| Formula | Space group | Method | Result | expt. |
|---|---|---|---|---|
| AlNi2Si | P21, monoclinic | r2SCAN | density 6.25 g/cm³; energy above competing phases 12 meV/atom; cohesive energy 4.96 eV/atom; states at Fermi level 0.36 per eV per atom | - |
| SnZrTe4 | Cmc21, orthorhombic | r2SCAN+rVV10 | density 6.23 g/cm³; energy above competing phases 5 meV/atom; cohesive energy 3.89 eV/atom | - |
| Y2CO | R-3m, rhombohedral | r2SCAN | density 5.58 g/cm³; states at Fermi level 0.02 per eV per atom | - |
| TaMg2N3 | Immm, orthorhombic | r2SCAN | density 7.31 g/cm³; energy above competing phases 25 meV/atom; cohesive energy 5.59 eV/atom | - |
| AuNa2As | Cmcm, orthorhombic | r2SCAN | density 5.88 g/cm³; energy above competing phases -76 meV/atom; cohesive energy 2.70 eV/atom | - |
| Bi2AuPt2Te2 | R3m, rhombohedral | LDA | density 12.50 g/cm³; states at Fermi level 0.44 per eV per atom | - |
| ordered TlI0.5Br0.5 | P63/mmc, hexagonal | r2SCAN | density 6.32 g/cm³; energy above competing phases 8 meV/atom; cohesive energy 2.54 eV/atom | - |
| HfPtO4 | Cmmm, orthorhombic | r2SCAN | density 10.30 g/cm³; energy above competing phases 54 meV/atom; cohesive energy 6.06 eV/atom | - |
| Sn2OF2 | Amm2, orthorhombic | r2SCAN+rVV10 | density 5.48 g/cm³; cohesive energy 4.23 eV/atom | Sn2OF2 (C2/m): density 5.11 g/cm³ (single crystal, measured density) |
| Na2BF5 | I41/amd, tetragonal | r2SCAN+rVV10 | density 2.43 g/cm³; energy above competing phases 51 meV/atom; cohesive energy 4.72 eV/atom | - |
| SrGeN2 | I-42d, tetragonal | r2SCAN | density 5.45 g/cm³; energy above competing phases 23 meV/atom; cohesive energy 4.52 eV/atom | - |
| beta-zirconium nitride chloride | - | r2SCAN+rVV10 | density 4.50 g/cm³; energy above competing phases -194 meV/atom; cohesive energy 6.22 eV/atom | - |
| GaCaC3 | P6/mmm, hexagonal | r2SCAN | density 3.48 g/cm³; energy above competing phases -37 meV/atom; cohesive energy 5.84 eV/atom; states at Fermi level 0.20 per eV per atom | - |
| Ag2CuSbTe4 | I-42m | r2SCAN | density 6.04 g/cm³; energy above competing phases 43 meV/atom; cohesive energy 2.71 eV/atom; states at Fermi level 0.33 per eV per atom | - |
| Cu2GaAlS4 | I-4 | r2SCAN | density 3.95 g/cm³; energy above competing phases 1 meV/atom | - |
| MoNbCsO6 | P41, tetragonal | r2SCAN | density 4.83 g/cm³; energy above competing phases 8 meV/atom; cohesive energy 5.84 eV/atom | - |
| RhYP | Pnma, orthorhombic | BEEF-vdW | density 7.10 g/cm³; states at Fermi level 0.64 per eV per atom | - |
| GaRu3SiP | P212121, orthorhombic | r2SCAN | density 8.86 g/cm³; energy above competing phases 53 meV/atom; cohesive energy 5.48 eV/atom | - |
| CuYPbSe3 | Cmcm, orthorhombic | r2SCAN | density 6.80 g/cm³; energy above competing phases -6 meV/atom; cohesive energy 4.26 eV/atom | CuYPbSe3 (orthorhombic): density 6.9279 g/cm³ (calculated from X-ray cell) |
| YBiO5Te | Cm, monoclinic | r2SCAN | density 6.85 g/cm³; energy above competing phases 17 meV/atom; cohesive energy 4.94 eV/atom | - |
| NaAg2As2 | I4/mmm | r2SCAN | density 6.11 g/cm³; energy above competing phases 46 meV/atom; cohesive energy 2.70 eV/atom; states at Fermi level 0.21 per eV per atom | - |
| Ba2P2Se6 (barium hexaselenohypodiphosphate) | P21/c, monoclinic | r2SCAN+rVV10 | density 4.70 g/cm³; energy above competing phases -72 meV/atom; cohesive energy 3.99 eV/atom | - |
| ordered ScBr1.5Cl1.5 | P31m, trigonal | r2SCAN+D4 | density 3.16 g/cm³; energy above competing phases 6 meV/atom | - |
| Li2Ge3SiTe5 | P3m1, trigonal | r2SCAN+rVV10 | density 5.45 g/cm³; cohesive energy 3.20 eV/atom | - |
| MgTe2O5 | Pbcn, orthorhombic | r2SCAN | density 5.11 g/cm³; energy above competing phases 10 meV/atom; cohesive energy 4.16 eV/atom | - |
| ThTe2Br2 | C2/m, monoclinic | r2SCAN+D4 | density 5.98 g/cm³; energy above competing phases 9 meV/atom | - |
| MoVH3 | P4/nmm, tetragonal | r2SCAN | density 6.45 g/cm³; cohesive energy 3.60 eV/atom; states at Fermi level 0.327 per eV per atom | - |
| Tl4Hg3F4 | Pmm2 | optB86b-vdW | density 9.22 g/cm³; energy above competing phases 35 meV/atom | - |
| 2H-tantalum ditelluride | P63/mmc, hexagonal | r2SCAN | density 8.29 g/cm³; cohesive energy 4.55 eV/atom | TaTe2 (phase not stated): density 9.4 g/cm³ (monoclinic) |
| orthorhombic BaBr2 | Pnma | r2SCAN+rVV10 | density 4.90 g/cm³; energy above competing phases -834 meV/atom; cohesive energy 4.29 eV/atom | density 4.79 g/cm³ (orthorhombic, 298 K), cohesive energy 275.8 kcal/mol |
| AlIn3HgMg5 | P4mm, tetragonal | r2SCAN | density 5.34 g/cm³; energy above competing phases 36 meV/atom; cohesive energy 2.09 eV/atom; states at Fermi level 0.33 per eV per atom | - |
| Hg5ZrMg3 | P4/mmm, tetragonal | r2SCAN+rVV10 | density 10.50 g/cm³; energy above competing phases 28 meV/atom; cohesive energy 1.89 eV/atom; states at Fermi level 0.44 per eV per atom | - |